Calculated properties

Compound, Case, Functional, Remark, Result
a-SiO₂ with a surface OH coverage of 4.1 per nm², "reaction O-[C3H9Si]* + MoOCl4 → O-MoOCl3* + [C3H9Si]Cl at a full inhibitor layer of (dimethylamino)trimethylsilane (bound by SiMe3(NMe2) + H* → SiC3H9* + C2H7N; 2.8 per nm²), less one molecule per cell,, 1.45 nm² cell, gas at 10 Pa", transition-state theory on rev-vdW-DF2//r²SCAN+rVV10, "not checked against measurements; from a constrained structure, not a true saddle; one patch of a glass that a learned potential made; the slab has a lower form; with estimated vibrations", "log₁₀ of the net reaction rate per surface site (s⁻¹) at 250 °C, side reactions ignored -15.0; log₁₀ of the net reaction rate per surface site (s⁻¹) at 400 °C, side reactions ignored -11.8; log₁₀ of the net reaction rate per surface site (s⁻¹) at 550 °C, side reactions ignored -9.7"
bare Mo(110), "reaction [C6H5N]H* + MoCl5 → [C6H5N]MoCl4* + HCl at a full inhibitor layer of aniline (bound by aniline → C6H6N* + ½ H2; 2.6 per nm²), 1.54 nm² cell, gas at 10 Pa", transition-state theory on rev-vdW-DF2//r²SCAN+rVV10, "not checked against measurements; each molecule is taken to wait as the bound ion; the adsorbed precursor is ionized, so this holds only at about one per cell; with estimated vibrations", "log₁₀ of the net reaction rate per surface site (s⁻¹) at 250 °C, side reactions ignored -2.4; log₁₀ of the net reaction rate per surface site (s⁻¹) at 400 °C, side reactions ignored 0.5; log₁₀ of the net reaction rate per surface site (s⁻¹) at 550 °C, side reactions ignored 0.4"
"amorphous Si₃N₄ film surface with NH₂ and NH site densities of 4.3 and 4.3 nm⁻², respectively", "reaction [C4H8O]* + Mo(CO)6 → [C4H8O]Mo(CO)5* + CO at a full inhibitor layer of butanal (bound by butanal → C4H8O*; 0.9 per nm²), 1.16 nm² cell, gas at 10 Pa", transition-state theory on HSE06-D3(BJ)//r²SCAN+rVV10, "not checked against measurements; a higher saddle may lie on the way; from a constrained structure, not a true saddle; its edge-sharing tetrahedra may be unusually reactive; one patch of a glass that a learned potential made; the separated products may be too high; the slab has a lower form; with estimated vibrations", "log₁₀ of the net reaction rate per surface site (s⁻¹) at 150 °C, side reactions ignored -24.6; log₁₀ of the net reaction rate per surface site (s⁻¹) at 250 °C, side reactions ignored -19.9; log₁₀ of the net reaction rate per surface site (s⁻¹) at 350 °C, side reactions ignored -16.8"
W(110) (clean surface), "reaction [C5H4N]* + Hf(OtBu)4 → OtBu* + [C5H4N]Hf(OtBu)3* (Hf(OtBu)4 = tetrakis(tert-butoxo)hafnium) at a full inhibitor layer of pyridine (bound by pyridine → C5H4N* + ½ H2; 4.7 per nm²), 1.48 nm² cell, gas at 10 Pa", transition-state theory on rev-vdW-DF2//r²SCAN+rVV10, "not checked against measurements; from a constrained structure, not a true saddle; the final products' energy is unknown; with estimated vibrations", "log₁₀ of the net reaction rate per surface site (s⁻¹) at 150 °C, side reactions ignored -95.9; log₁₀ of the net reaction rate per surface site (s⁻¹) at 250 °C, side reactions ignored -79.0; log₁₀ of the net reaction rate per surface site (s⁻¹) at 350 °C, side reactions ignored -67.5"
Ru(0001) (clean surface), "reaction [C6H6N]* + RuCpEt(CO)2 → [C6H6N]Ru(C5H5)Et(CO)* + CO (RuCpEt(CO)2 = dicarbonyl(cyclopentadienyl)(ethyl)ruthenium) at a full inhibitor layer of aniline (bound by aniline → C6H6N* + ½ H2; 1.9 per nm²), 1.57 nm² cell, gas at 10 Pa", transition-state theory on rev-vdW-DF2//r²SCAN+rVV10, not checked against measurements; with estimated vibrations, "log₁₀ of the net reaction rate per surface site (s⁻¹) at 150 °C, side reactions ignored -14.7; log₁₀ of the net reaction rate per surface site (s⁻¹) at 250 °C, side reactions ignored -10.6; log₁₀ of the net reaction rate per surface site (s⁻¹) at 350 °C, side reactions ignored -9.3"
a-HfO₂ with a surface OH coverage of 6.7 per nm², "reaction BuSH → SBu* + H* (by S-H scission; BuSH = butanethiol), 1.19 nm² cell, gas at 10 Pa", transition-state theory on optB88-vdW//r²SCAN+rVV10, "r2SCAN+rVV10 missed its lab check on sticking probabilities; one patch of a glass that a learned potential made; the product can fall back, so it assumes a further step that takes 1 s; the product is barely a minimum; with estimated vibrations", "log₁₀ of the net reaction rate per surface site (s⁻¹) at 150 °C, side reactions ignored -4.0; log₁₀ of the net reaction rate per surface site (s⁻¹) at 250 °C, side reactions ignored -5.9; log₁₀ of the net reaction rate per surface site (s⁻¹) at 350 °C, side reactions ignored -7.2; log₁₀ of the net reaction rate per surface site (s⁻¹) at 450 °C, side reactions ignored -8.2"
a-Al₂O₃ with a surface OH coverage of 7.2 per nm², "reaction O-H* + Mo(MeCp)(CO)2(NO) → O-Mo(CO)2(NO)* + MeCpH (Mo(MeCp)(CO)2(NO) = dicarbonyl(methylcyclopentadienyl)(nitrosyl)molybdenum) at a full inhibitor layer of (dimethylamino)trimethylsilane (bound by SiMe3(NMe2) + H* → SiC3H9* + C2H7N; 2.7 per nm²), 1.11 nm² cell, gas at 10 Pa", transition-state theory on r²SCAN+rVV10, "not checked against measurements; from a constrained structure, not a true saddle; one patch of a glass that a learned potential made; the slab has a lower form; with estimated vibrations", "log₁₀ of the net reaction rate per surface site (s⁻¹) at 150 °C, side reactions ignored -22.9; log₁₀ of the net reaction rate per surface site (s⁻¹) at 250 °C, side reactions ignored -19.0; log₁₀ of the net reaction rate per surface site (s⁻¹) at 350 °C, side reactions ignored -16.3"
"monoclinic ZrO₂(-111), hydroxylated (4.5 bridging OH per nm²)", "reaction O-H* + Hf(NMe2)4 → O-Hf(NMe2)3* + HNMe2 (Hf(NMe2)4 = tetrakis(dimethylamido)hafnium) at a full inhibitor layer of aniline (bound by aniline + OH* → C6H6N* + H2O; 2.3 per nm²), less one molecule per cell,, 1.33 nm² cell, gas at 10 Pa", transition-state theory on optB88-vdW//r²SCAN+rVV10, not checked against measurements; other bonds change too; with estimated vibrations, "log₁₀ of the net reaction rate per surface site (s⁻¹) at 150 °C, side reactions ignored 4.1; log₁₀ of the net reaction rate per surface site (s⁻¹) at 250 °C, side reactions ignored 4.1; log₁₀ of the net reaction rate per surface site (s⁻¹) at 350 °C, side reactions ignored 4.0"